Task: estimate the hybrid DFT (HSE06) result for the (110) surface of Ti5Ru4Ga (space group P4/mmm) (6.5 Å film).
Answer: density of states within about 0.2 eV of the Fermi energy 0.614 states/eV per atom